DFT results

According to B2GP-PLYP-D3(BJ)//ωB97X-D3(BJ), the gas-phase dissociative ionization e⁻ + BHMeCl → BMeCl⁺ + H + 2 e⁻ (remark: not checked against measurements) has a thermochemical threshold energy at 0 K of 11.00 eV.
At the r²SCAN+rVV10 level, the reaction HfCp(NMe2)3 → C11H22HfN3* + H* (by C-H scission; HfCp(NMe2)3 = (cyclopentadienyl)tris(dimethylamido)hafnium) at a full inhibitor layer of ethanol (bound by EtOH → C2H5O* + ½ H2; 4.7 per nm²) on Cu(111) (clean surface) (surface cell area 1.48 nm²) (remark: the inhibitors move aside, over an unknown barrier) shows a reacting C-H distance at the transition state of 2.07 Å, a reacting H-Cu distance at the transition state of 1.75 Å and a reacting C-Cu distance at the transition state of 3.13 Å.
At the HSE06+rVV10 on r²SCAN+rVV10 geometries level, Ti single atom on pristine 1H-phase MoS₂ monolayer, free-standing (remark: the same calculation in r2SCAN+rVV10 missed its lab check; a lower state that displaces an atom of the sheet isn't counted) shows a binding energy (at its deepest site, against the free atom, positive if bound) of 2.22 eV.
At the BEEF-vdW on rescaled rev-vdW-DF2 geometries level, inward diffusion of O at the Ru/Si-terminated CsCl-type RuSi(110) surface (the most weakly bound atom of an adsorbed layer of 5.5 O atoms/nm² (4 per cell), with the others left on the surface, from its most stable site on the surface to that 2.15 to 4.3 Å deep) (remark: not checked against measurements; the layer reconstructs the surface, and other reconstructions may be lower) shows an overall barrier (without zero-point energy) of 3.88 eV.
At the r2SCAN level, a Ga atom (bonded to 4 O; 3.30 Å from the defect) at an O vacancy (charge +2; the missing O was bonded to 2 In and 2 Zn; nearest metals Zn at 2.1 Å, In at 2.4 Å, In at 2.5 Å, Zn at 2.5 Å and In at 3.2 Å) in amorphous In-Ga-Zn oxide (In:Ga:Zn = 3:1:2) (remark: such values missed their lab check; a learned potential made the glass; the sign means little, as η is near 1) shows a quadrupole coupling C_Q of ⁷¹Ga of -13.5 MHz and a field-gradient asymmetry η of 0.91.
According to r²SCAN+rVV10, a-SiO₂ with free OH groups (restructured, HCl uptake of 4.1 molecules nm⁻²) (1.45 nm² supercell) (remark: a rebuilt layer, which a real surface needn't reach; from a provisional projection; one patch of a glass that a learned potential made) has a mean ICOHP of the intact back bonds to Si before the modification (surface O bonded to 1 H of the added atoms) of -8.92 eV and a mean ICOHP of the intact back bonds to Si after the modification (surface O bonded to 1 H of the added atoms) of -9.21 eV.
According to ωB97M-V/SMD//B3LYP-D4, the wet-etch step in which aqueous OH⁻ cleaves SiH₃-F at the Si-F bond (3 extra explicit H2O, [etchant] = 1 M, associative pathway) (remark: this method missed its lab check; no saddle was found, so a constrained structure stands in for it; in ωB97M-V/SMD it lies below a neighboring minimum, so is no barrier from that side) has a Gibbs energy of the first transition state relative to the separated reactants (Si-O forms and H transfer, 25 °C) of 29.5 kJ/mol.
At the HSE06-D3(BJ)//r²SCAN+rVV10 level, MoCl5 adsorbed on a full inhibitor layer of 1,2-ethanedithiol (bound by ethanedithiol + NH2* → C2H5S2* + NH3; 3.4 per nm²) on amorphous Si₃N₄ with surface densities of 4.3 NH₂ and 4.3 NH per nm² (surface cell area 1.16 nm²) (remark: not checked against measurements; one patch of a glass that a learned potential made; the reference layer relaxed to a lower form; the slab has a lower form) shows a molecular adsorption energy (negative if bound) of -1.20 eV.
According to r²SCAN+rVV10, iPrOH adsorbed on Si(100)-(2×1), with one OH and one H on each dimer, and every OH on the same side of the row (coverage 0.85 × 10¹⁴ cm⁻², molecular state) has a deformation energy of the surface of 0.08 eV, a deformation energy of the adsorbate of 0.01 eV, an interaction energy of the deformed adsorbate and surface of -0.94 eV and a nonlocal dispersion term of the adsorption energy of -0.22 eV.
At the PBE0-D3(BJ)//ωB97X-D3(BJ) level, the gas-phase dissociative electron attachment e⁻ + Ge(hmds) → Ge + hmds⁻ (hmds: bis(trimethylsilyl)amido) (remark: not checked against measurements; an atom's spin-orbit lowering may be too small) shows a thermochemical threshold energy at 0 K of 1.29 eV.
At the harmonic transition-state theory on r²SCAN+rVV10//rev-vdW-DF2 level, the bimolecular surface reaction of MoOF₄ and AlH₂ adsorbates to MoOF₃ and AlH₂F adsorbates on the (110) face of molybdenum (remark: the same calculation in rev-vdW-DF2 missed its lab check on barriers) shows a log10 of the forward rate constant in s⁻¹ (200 °C, per site at unit coverages) of 9.4, a log10 of the forward rate constant in s⁻¹ (300 °C, per site at unit coverages) of 9.9, a log10 of the forward rate constant in s⁻¹ (400 °C, per site at unit coverages) of 10.3 and a log10 of the backward rate constant in s⁻¹ (300 °C, per site at unit coverages) of -2.1.
According to ωB97M-V/C-PCM//B3LYP-D4, H₃O⁺-assisted cleavage of the B–O bond by HF in water for the B(OH)₂-OB(OH)₂ cluster model of B₂O₃ (3 additional explicit water molecules, 1 M preassociated etchant, associative pathway) (remark: this method missed its lab check; the change with temperature is unreliable) has a log10 of the Eyring rate per bond in s⁻¹ (80 °C, 1 mol/L of preassociated etchant) of 3.2.
At the rev-vdW-DF2 on r²SCAN+rVV10 geometries level, the reaction Si-N + HF → Si-F + H-N of one molecule with one Si-N bond in a-SiCN:H (39 at.% H, Si₃₆N₂₂C₂₈H₅₄) (one typical site, r(Si–N) = 1.77 Å, CN of attacked Si = 1 N + 3 C, CN of leaving N = 3 Si, θ(Si–N–Si) = 113°, 119° from the reacting bond) (remark: not checked against measurements; the glass is a bond-switching model) shows an energy of the molecule beside the bond before it reacts (relative to the free gas and the empty glass) of -0.54 eV.
At the r²SCAN+rVV10 level, HfO₂:Al (Pca2₁, Al on 12.5% of cation sites, 3.12% of O sites vacant for charge balance), dopants filling adjacent (010) cation planes in turn (Hf₂₈Al₄O₆₂ supercell, cell shape and volume relaxed to zero stress) shows a volume per cation site of 32.54 Å³ and a mean polar displacement of the anions from their fluorite sites of 0.239 Å.
According to PBEsol, Ta,N-codoped monoclinic HfO₂ (P21/c) with Ta on 12.5% of cation sites and N on 6.25% of anion sites (cell and ions relaxed to zero stress, single Hf₂₈Ta₄O₆₀N₄ SQS cell) (remark: not checked against measurements) has an energy relative to the polar Pca21 phase of -75.2 meV per formula unit.
At the LAK ΔSCF on r²SCAN geometries level, the metal atom (of those within 4 Å) whose 1s level changes most at an O vacancy (charge +2) in amorphous phase of In-Ga-Zn-O with 1:3:6 cation stoichiometry (remark: not checked against measurements; a learned potential made the glass; some sites aren't minima in HSE06; some sites include a lasting rearrangement of the glass) shows a scatter (1σ) of the core-level Zn 2p binding-energy shift (over 12 sites where that is Zn) of 0.44 eV.
At the scalar-relativistic CCSD(T) level, a pair of neutral Ti and Ge atoms in vacuum (lowest state found, E(AB) − E(A) − E(B)) (remark: not checked against measurements) shows an interaction energy (0.25 Å apart) of 7674.1 eV, an interaction energy (0.3 Å apart) of 4976.9 eV, an interaction energy (0.35 Å apart) of 3415.9 eV, an interaction energy (0.4 Å apart) of 2443.2 eV, an interaction energy (0.45 Å apart) of 1714.0 eV and an interaction energy (0.5 Å apart) of 1216.2 eV.
According to r²SCAN on HSE06 geometries, Fe on Zr's site in monoclinic ZrO2 (space group P21/c) (charge 0, spin 2, about C1 symmetry, nucleus: Zr with 7 O at 2.04 to 2.27 Å, 3.15 Å from the atom with the most spin) (remark: hardly checked against measurements for such a metal; the ground state is unsure; the isotropic part is numerically unsure by about 3 MHz; the isotropic part lacks core polarization; in a test radical the isotropic part was over 25% off the all-electron value) has an isotropic ⁹¹Zr hyperfine coupling a of -3.40 MHz.
According to scalar-relativistic Hartree-Fock, a pair of neutral S and Mn atoms in vacuum (lowest state found, E(AB) − E(A) − E(B)) (remark: not checked against measurements) has an interaction energy (0.5 Å apart) of 822.0 eV, an interaction energy (0.6 Å apart) of 482.4 eV, an interaction energy (0.7 Å apart) of 291.8 eV, an interaction energy (0.8 Å apart) of 173.4 eV, an interaction energy (0.9 Å apart) of 106.8 eV and an interaction energy (1 Å apart) of 68.63 eV.
At the RPBE//r²SCAN+rVV10 level, the reaction O(surface) + 1/2 S2(g) → S(surface) + 1/2 O2(g) on initially bare bixbyite In2O3(111), after replacing 10.1 O per nm² by S (1.78 nm² cell) (remark: not checked against measurements; a rebuilt layer, which a real surface needn't reach) shows a mean reaction energy (from zero up to this coverage) of 1.05 eV.
At the r2SCAN level, an O atom (bonded to 2 Ga and 1 Zn; 3.74 Å from the defect) at an O vacancy holding one H (charge -1; as H on metal; the missing O was bonded to 2 In and 2 Zn; nearest metals In at 1.5 Å, In at 2.1 Å, Zn at 2.5 Å, Zn at 2.6 Å and Ga at 3.9 Å) in a-InGaZnO₄ at a low density of 5.24 g/cm³ (remark: not checked against measurements; a learned potential made the glass; metals trap two of the electrons, and in HSE06 such forms are almost never as stable as charge +1; without the cell's charged background, about 0.2 eV higher per unit of positive charge; with the core hole its sign may differ) shows an initial-state O 1s binding-energy shift (relative to its element's mean in the defect-free film) of -0.47 eV and an initial-state O 1s binding-energy shift (relative to the same atom without the defect) of 0.01 eV.
At the binary-encounter-Bethe (BEB) theory on Hartree-Fock orbitals with an ωB97M-V threshold level, gaseous Al(O2CH) (name: (formato)aluminium) (remark: not checked against measurements) shows a total electron-impact ionization cross section at 70 eV of 7.30 Å², a total electron-impact ionization cross section at 100 eV of 7.15 Å², a total electron-impact ionization cross section at 200 eV of 5.79 Å², a total electron-impact ionization cross section at 500 eV of 3.48 Å² and a total electron-impact ionization cross section at 1000 eV of 2.13 Å².
At the r2SCAN level, the hcp Ru Σ7 (213̄0)[0001] symmetric tilt GB with Ag at the boundary (substitutional (Ru replaced), solute loading 3.28 atoms per nm²) shows a shortest Ag-Ru distance of 2.73 Å, a Bader charge of the Ag solute of -0.02 e and an expansion normal to the boundary, relative to the clean one of 0.11 Å.
At the ωB97M-V//ωB97X-D3(BJ) level, the product complex of the gas-phase abstraction WH2Cp2 + H → WHCp2 + H2 (doublet state) (remark: not checked against measurements; strong spin-orbit coupling is left out) shows an enthalpy at 298 K relative to the separated reactants of -130.1 kJ/mol.
At the HSE06 level, V(Al) in α-Al₂O₃ (space group R3̄c, No. 167) (charge +1, spin 1, about C1 symmetry, nucleus: O with 1 O at 1.48 Å and 2 Al at 1.99 to 2.10 Å, 2.7 Å from the atom with the most spin) (remark: the state is in doubt) shows a net p spin on the atom (in its PAW sphere) of 0.031 electrons.
According to HSE06 on r²SCAN geometries, a Ga atom (bonded to 4 O; 3.05 Å from the defect) at interstitial H (charge +1; as a hydroxyl; nearest metals Zn at 2.4 Å, In at 2.6 Å, In at 2.6 Å, Ga at 2.9 Å and Ga at 3.0 Å) in amorphous phase of In-Ga-Zn-O with 1:2:1 cation stoichiometry (remark: such values missed their lab check; a learned potential made the glass) has a quadrupole coupling C_Q of ⁷¹Ga of 13.8 MHz.
At the ωB97M-V/C-PCM//B3LYP-D4 level, the aqueous cleavage of the In-O bond of In(OH)2(H2O)-OSi(OH)3 (a cluster model of a silicate of In) by F⁻ (3 further explicit waters, etchant at 1 mol/L, a path on which the metal first binds the new group) (remark: this method missed its lab check; includes the metal's uptake of water; the metal may hold too few waters; forms with a further bridge, which can be much lower, were left out) shows a Gibbs energy of the reactant complex relative to the separated reactants (25 °C) of -22.8 kJ/mol, a Gibbs energy of the first transition state relative to the separated reactants (In-F forms, 25 °C) of -9.0 kJ/mol, a Gibbs energy of the first intermediate relative to the separated reactants (with the bond whole and a new group other than water on the metal, 25 °C) of -57.2 kJ/mol, a Gibbs energy of the second transition state relative to the separated reactants (2 H transfers, 25 °C) of -23.7 kJ/mol, a Gibbs energy of the second intermediate relative to the separated reactants (with the bond whole and a new group other than water on the metal, 25 °C) of -43.6 kJ/mol and a Gibbs energy of the third transition state relative to the separated reactants (In-O breaks, 25 °C) of -23.0 kJ/mol.
According to r²SCAN+rVV10 on rescaled rev-vdW-DF2 geometries, substitutional Sn at the Ni site 5.0 Å below the Ni/Si-terminated NiSi(010) surface (c > a > b cell setting) (remark: the same calculation in rev-vdW-DF2 missed its lab check on pure metals) has a substitution energy (Sn taken from solid α-Sn, Ni returned to ferromagnetic solid Ni) of 4.21 eV.
At the RPBE//rev-vdW-DF2 level, the reaction SiC* → C* + Si* on Si-terminated NiSi2(111) (remark: the surface itself rearranges) shows an activation barrier from the adsorbed reactant of 0.99 eV.
According to LAK on r²SCAN geometries, an O atom (bonded to 2 Ga and 1 Zn; 2.77 Å from the defect) at an O vacancy (charge 0; the missing O was bonded to 1 Ga and 2 Zn; nearest metals Ga at 1.5 Å, Zn at 1.6 Å, Zn at 2.0 Å, Zn at 3.5 Å and Zn at 3.6 Å) in amorphous phase of In-Ga-Zn-O with 1:1:2 cation stoichiometry (remark: such values missed their lab check; a learned potential made the glass) has a quadrupole coupling C_Q of ¹⁷O of 5.66 MHz.
At the binary-encounter-Bethe (BEB) theory on Hartree-Fock orbitals with an ωB97M-V threshold level, gaseous Ni(C2Me2)(CO)2 (name: (2-butyne)dicarbonylnickel) (remark: not checked against measurements; its ionization threshold is unsure; Hartree-Fock's electronic state may differ from DFT's) shows an electron-impact ionization rate coefficient (Maxwellian electrons, kT = 2 eV) of 4.9e-16 m³/s, an electron-impact ionization rate coefficient (Maxwellian electrons, kT = 3 eV) of 3.2e-15 m³/s, an electron-impact ionization rate coefficient (Maxwellian electrons, kT = 5 eV) of 1.9e-14 m³/s and an electron-impact ionization rate coefficient (Maxwellian electrons, kT = 10 eV) of 1e-13 m³/s.
At the harmonic transition-state theory on RPBE//rev-vdW-DF2 level, the reaction W((CH3)3CN)(N(CH3)2)* → W(N(CH3)2)* + (CH3)3CN* on Si-terminated tetragonal WSi2(112) shows a log10 of the forward rate constant in s⁻¹ (200 °C) of -8.4, a log10 of the forward rate constant in s⁻¹ (300 °C) of -4.8, a log10 of the forward rate constant in s⁻¹ (400 °C) of -2.3 and a log10 of the backward rate constant in s⁻¹ (300 °C, per site at unit coverages) of -2.0.